## Si(001)–SiO2 interface model 2, Si atom (bonded to 3 O at 1.60 to 1.77 Å and 1 Si at 2.35 Å; 2.5 Å from the defect's centre; 0.6 Å into the amorphous SiO2 from the interface) at a Si dangling bond (backed by three O) (charge +1; 1.5 Å into the amorphous SiO2 from the interface) in a stack
PBEsol ΔSCF on HSE06 geometries results
remark: atoms' shifts narrowly missed their lab check; one small model of the interface; the frozen core made Si's shifts 12% too large in test molecules; includes this model's interface dipole
Si 2p core-level shift relative to the mean binding energy inside defect-free Si: 3.42 eV
Si 2p binding energy shift due to initial-state effects, relative to the line averaged over the silicon interior before the defect is introduced: 2.34 eV
Si 2p XPS shift, screening part (ref. average peak position inside defect-free silicon): 1.08 eV